atomic H adsorbed on Ir(211) precovered with 1.6 hfac per nm², 1.82 nm² cell, hfac: hexafluoroacetylacetonate by optB88-vdW//rev-vdW-DF2 (remark: the same calculation in rev-vdW-DF2 missed its lab check on clean surfaces) -> ΔE_form, H2(g) reference -0.68 eV
SiH3SiH2SiH2 adsorbed on a MnP-type RhSi(011) slab (axes b < a < c), Si-terminated and precovered with 8.8 Cl per nm², slab cell with a surface area of 1.58 nm² by r2SCAN+rVV10//rev-vdW-DF2 (remark: the same calculation in rev-vdW-DF2 missed its lab check on clean surfaces) -> ΔE_form (ref. SiH4(g) and H2(g)) -1.82 eV, adsorption energy difference from the bare surface (positive if weaker) 0.21 eV
Al(C2H5)(EtCp) adsorbed on Al-terminated NiAl(100) by r2SCAN+rVV10//rev-vdW-DF2 (remark: the same calculation in rev-vdW-DF2 missed its lab check; an adsorbate's ring lies on the surface, and has nearly left its metal; some starts fell apart, so it may be short-lived) -> formation energy with Al(s), CH4(g) and H2(g) as reference states 7.15 eV
substitutional Ga on an Si site near the amorphous SiO2/amorphous InGaZnO4 interface, 1.0 Å into the amorphous SiO2 from interface 2, at a site bonded to 4 O, Fermi level at the VBM of amorphous InGaZnO4, against α-Ga and Si by HSE06 (remark: one site in one model; a hybrid's energy for a metal is a doubtful reference; not checked against measurements) -> ΔHf (q = +1) 3.62 eV, ΔHf (q = 0) 5.20 eV, ΔHf (q = -1) 5.84 eV
F on O's site in amorphous Ga-Zn oxide (Ga:Zn = 1:1), at an O site originally bonded to Ga at 1.92 Å, Ga at 1.96 Å, Zn at 2.00 Å, Zn at 2.21 Å, Fermi level at the conduction band minimum, against ½F2 and ½O2 by DD-PBE0 (remark: a learned potential made the glass; not checked against measurements; one site in one model) -> charged-state formation energy (q = -1) -0.09 eV
C2H5 on CO-precovered Ru(0001) (9.8 CO/nm²), slab cell with a surface area of 1.02 nm² by RPBE//rev-vdW-DF2 (remark: the same calculation in rev-vdW-DF2 missed its lab check on clean surfaces) -> ΔE_form (ref. CH4(g) and H2(g)) 2.50 eV, adsorption energy difference from the bare surface (positive if weaker) 0.86 eV
P adatom on the Si-terminated (110) surface of Mo5Si3 by r2SCAN+rVV10//rev-vdW-DF2 (remark: the same calculation in rev-vdW-DF2 missed its lab check) -> ΔE_form (ref. PH3(g) and H2(g)) -1.36 eV
a Si vacancy near the interface of pseudomorphic Si0.5Ge0.5 on Si(001), 2.0 Å into the Si from interface 1, at a site bonded to 4 Si, Fermi level at the VBM of Si0.5Ge0.5, against Si by r2SCAN (remark: one site in one model; a nearby site is lower; a lower state of another sort isn't counted; not checked against measurements) -> ΔHf (q = +2) 4.73 eV, ΔHf (q = +1) 4.28 eV, ΔHf (q = 0) 3.84 eV, ΔHf (q = -1) 3.92 eV
CH2OH on the Al/Cu-terminated η2-CuAl(001) surface, with a the longest and b the shortest cell axis by r2SCAN+rVV10//rev-vdW-DF2 (remark: the same calculation in rev-vdW-DF2 missed its lab check) -> formation energy w.r.t. CH4(g) + H2O(g) + H2(g) 0.41 eV
Ru(CH3C(CH)C(CH2)CH3) adsorbed on Al/Ru-terminated RuAl(110) by r2SCAN+rVV10//rev-vdW-DF2 (remark: the same calculation in rev-vdW-DF2 missed its lab check; some starts fell apart, so it may be short-lived; the slab's lower magnetic state isn't used) -> formation energy with Ru(s), CH4(g) and H2(g) as reference states 5.90 eV
cyclic adsorbate cyclo[CH2CH2CH2CHCHCH] on a Rh(100) slab by optB88-vdW//rev-vdW-DF2 (remark: the same calculation in rev-vdW-DF2 missed its lab check) -> ΔE_form (ref. CH4(g) and H2(g)) 3.75 eV
CH3N(CH2)NH adsorbed on Pt(111) by RPBE//rev-vdW-DF2 (remark: the same calculation in rev-vdW-DF2 missed its lab check) -> formation energy w.r.t. CH4(g) + NH3(g) + H2(g) 4.51 eV
CH2 on (CH3)3CN-precovered Mo(110) (2.9 (CH3)3CN/nm²), slab cell with a surface area of 1.75 nm² by optB88-vdW//rev-vdW-DF2 (remark: the same calculation in rev-vdW-DF2 missed its lab check on clean surfaces) -> ΔE_form (ref. CH4(g) and H2(g)) 0.40 eV
Ga vacancy near the GaN(0001)/Al2SiO5 interface, 1.5 Å into the GaN from interface 2, the N face, (000-1), of GaN against Al2SiO5, at a site bonded to 4 N, Fermi level at the VBM of GaN, against α-Ga by HISS (remark: one site in one model; the defect moves or rebonds away from this site; includes a wider rearrangement of the stack; not converged with the cell's size; a hybrid's energy for a metal is a doubtful reference; not checked against measurements) -> ΔHf (q = +4) 0.10 eV, ΔHf (q = +3) 1.07 eV
Al(CH3CH(CH2)CH3)Cp adsorbed on Al/Cu-terminated θ-CuAl2(101) by RPBE//rev-vdW-DF2 (remark: the same calculation in rev-vdW-DF2 missed its lab check) -> formation energy with Al(s), CH4(g) and H2(g) as reference states 9.75 eV
Hf(NH3)Cl3 adsorbed on the Hf/N termination of HfN(100) by RPBE//rev-vdW-DF2 (remark: the same calculation in rev-vdW-DF2 missed its lab check) -> formation energy relative to Hf(s), HCl(g), NH3(g) and H2(g) -6.14 eV